Computed values

r2SCAN+rVV10 run on Fm-3m HfN(100) on P42/mnm FeF2(001) finished: shortest distance across = 2.05 Å, interface dipole = -1.27 eV
r2SCAN+rVV10 with HSE06 band edges run on hexagonal Hf2S(10-12)/tetragonal MgSiAs2(110) interface (remark: this method failed a lab check: a barrier's change between two metals on one substrate) finished: electron barrier = 0.556 eV, hole barrier = 1.20 eV